Simulation summary

With DFT (r2SCAN), we obtain for tetragonal Ga2CuAsSe2 (I-4m2, no. 119) (temperature: 300) a maximum directional lattice thermal conductivity at 300 K from the Boltzmann transport equation with r2SCAN of 10.77 W/mK, a lattice contribution to the thermal conductivity at 300 K (directional average, single isotope per element, r2SCAN + BTE) of 9.72 W/mK, a 4ph scattering rate Γ_4ph normalised by the total rate for heat-carrying modes at 300 K (BTE with r2SCAN force constants) of 13.0 %, a phonon mean free path at 50% cumulative lattice thermal conductivity at 300 K (BTE, r2SCAN) of 123.2 nm, a κ_L along a at 300 K (BTE, r2SCAN) of 10.77 W/mK and a b-axis lattice thermal conductivity at 300 K from the Boltzmann transport equation with r2SCAN of 10.77 W/mK.

With r²SCAN+rVV10, we obtain for thiogallate-type Al2CdSe4 a magnetic moment of 0.0 μB per atom.

With PBEsol, with the gap widened to HSE06's, we obtain for tetragonal Ag2BaO2 (I41/amd, no. 141) an optical dielectric constant ε_∞ with the gap opened to match HSE06 of 5.1 and a total (electronic + ionic) dielectric constant with the gap shifted to that of HSE06 of 19.3.

With DFT (r2SCAN), we obtain for monoclinic Mo3Tm2Si4(110) (P21/c, no. 14) a work function φ of 3.0 eV.